Simulation summary

compound & symmetry & method & result \\
\hline
orthorhombic SiSe & Imma & r2SCAN+rVV10 & hole effective mass along the b axis 0.19 m_0; m$_{h}$* (∥ c) 1.2 m_0; m$_{h}$* along a 2.6 m_0 \\
orthorhombic Ca$_{7}$In$_{3}$N$_{2}$ & Cmmm & r2SCAN & V/N 25 Å3/atom \\
Fe4(C2O4)(PO4)2·2H2O & P21/c & r2SCAN+U+rVV10 & hole effective mass at 25° from the a* axis 32 m_0 \\
tetragonal V$_{3}$Mn$_{2}$Ru & P4/mmm & r2SCAN & logarithmic volume derivative of the magnetic moment 2.31; bulk modulus under hydrostatic loading 118 GPa \\
CaLaPd2Cu2 & P-3m1 & r2SCAN & La NQCC (absolute value) 20.0 MHz; highest NQR transition frequency for La 4.30 MHz; principal component of the electric field gradient at the palladium site 6.54 ×10²¹ V/m²; asymmetry parameter η of the Pd EFG tensor 0.00; Pd NQCC (absolute value) 104 MHz; highest NQR transition frequency for Pd 31.3 MHz \\
CsCaTiCl6 & C2 & r2SCAN+U+rVV10 shifted to the HSE06 gap & refractive index n (λ → ∞) 1.65; high-frequency dielectric constant ε$_{∞}$ 2.71; index of refraction at 589 nm 1.67; double refraction at long wavelengths 0.018; refractive-index anisotropy at 589 nm 0.022; Abbe's number 30 \\
orthorhombic Ac$_{2}$PuO$_{6}$ & Pnnm & r2SCAN & V/N 20 Å3/atom \\
orthorhombic LiNpSb$_{2}$O$_{8}$ & Cmmm & r2SCAN & effective density of states for holes at T = 300 K 1.1e+20 cm^-3; energy separation to the next valence band of the same spin 0.37 eV; separation of the valence-band edges of the two spin channels 1.52 eV \\